Simulation summary

DFT (r2SCAN) gives Zr<sub>3</sub>PdPt<sub>2</sub>ZnGa<sub>2</sub> [Amm2] a field gradient Vzz (Pt) of 38.4 ×10²¹ V/m² and a field gradient's asymmetry (Pt) of 0.16.
r2SCAN with HSE06 band edges gives titanium on the niobium site (Ti<sub>Nb</sub>) in Sr<sub>2</sub>GaNbO<sub>6</sub> [I4/m] (at the defect's most favorable μ limit) a formation energy with Fermi level at valence band top (charge 0) of 1.34 eV and a formation energy with Fermi level at valence band top (charge -1) of 2.24 eV.
HSE06 + spin-orbit coupling predicts that holes in monoclinic NiP2 [C2/c] has a Seebeck coefficient at 600 K (doping 1e+18 per cm³) of 603 μV/K, a Seebeck coefficient at 600 K (doping 1e+19 per cm³) of 407 μV/K, a Seebeck coefficient at 600 K (doping 1e+20 per cm³) of 230 μV/K and a Seebeck coefficient at 600 K (doping 1e+21 per cm³) of 118 μV/K.
r2SCAN with HSE06's shift gives a-Te<sub>46</sub>Se<sub>40</sub>Ge<sub>14</sub> (remark: a learned potential made the glass; this method missed its lab check) a refractive index at 1550 nm of 3.487.
r2SCAN + spin-orbit coupling gives hole-type charge carriers in InS (indium monosulfide) [Pnnm] a Seebeck coefficient at 600 K (doping 1e+18 per cm³) of 596 μV/K, a Seebeck coefficient at 600 K (doping 1e+19 per cm³) of 399 μV/K, a Seebeck coefficient at 600 K (doping 1e+20 per cm³) of 211 μV/K and a Seebeck coefficient at 600 K (doping 1e+21 per cm³) of 82 μV/K.
r2SCAN+rVV10 with HSE06 band edges gives manganese on the scandium site (Mn<sub>Sc</sub>) in Sr<sub>3</sub>ScP<sub>3</sub> [P2<sub>1</sub>/c] (at the defect's most favorable μ limit) (remark: further charges may be stable) a formation energy with Fermi level at valence band top (charge +2) of -0.30 eV, a formation energy with Fermi level at valence band top (charge +1) of 0.06 eV and a formation energy with Fermi level at valence band top (charge 0) of 0.73 eV.
r2SCAN with HSE06 band edges gives antisite niobium on the scandium sublattice (Nb<sub>Sc</sub>) in Sc<sub>11</sub>Nb<sub>3</sub>O<sub>24</sub> [P1] (1a site (0.18, 0.36, 0.88), most favorable growth conditions for the defect) (remark: further charges may be stable) a formation energy with Fermi level at valence band top (charge +2) of -7.13 eV, a formation energy with Fermi level at valence band top (charge +1) of -3.25 eV and a formation energy with Fermi level at valence band top (charge 0) of 0.94 eV.
DFT (r2SCAN) gives the 193Ir Mössbauer spectrum of TaIrZn2 [Pmmn] a quadrupole splitting (Ir) of -3.27 mm/s, a field gradient Vzz (Ir) of -20.9 ×10²¹ V/m² and a field gradient's asymmetry (Ir) of 0.32.